When MgAg5Ga2 (I4/mmm) is calculated with r2SCAN, the volume is 17.1 Å³ per atom.

When PrIr₄B₄ (P4₂/n) is calculated with r2SCAN, the states at Fermi level with spin-orbit coupling is 0.27 per eV per atom.

We ran r²SCAN+SOC on α-BeSO₄ and found that its valence spin splitting is 0.00 meV and its conduction spin splitting is 0.00 meV.

When CsHgPuSe₃ (Cmcm) is calculated with HSE06, the computed least direct gap is 1.81 eV.

When SrNbO₂N (Ima2) is calculated with r²SCAN+SOC, the valence spin splitting is 0.00 meV, the conduction spin splitting is 7 meV and the conduction spin splitting coefficient α is 0.29 eV Å.

When CrGaAl (P4₂/mmc) is calculated with r2SCAN, the electrons per atom (filled shells, Cr 3d) is 5.2, the band centre from the Fermi level (filled shells, Cr 3d) is -2.77 eV, the electrons per atom (filled shells, Ga 4s) is 1.1, the band centre from the Fermi level (filled shells, Ga 4s) is -7.23 eV, the electrons per atom (filled shells, Ga 4p) is 2.2 and the band centre from the Fermi level (filled shells, Ga 4p) is -3.66 eV.

We ran r2SCAN on CuAg₉ (Cmmm) and found that its nearest neighbours (Ag–Ag) is 2.81 Å and its nearest neighbours (Cu–Ag) is 2.81 Å.

When Bi₄SnS₇ (P2₁/m) is calculated with r²SCAN+rVV10, the elastic constant (C44) is 9.0 GPa, the elastic constant (C55) is 22.1 GPa, the elastic constant (C66) is 27.3 GPa, the elastic constant (C15) is -3.1 GPa, the elastic constant (C25) is -2.3 GPa and the elastic constant (C35) is 3.0 GPa.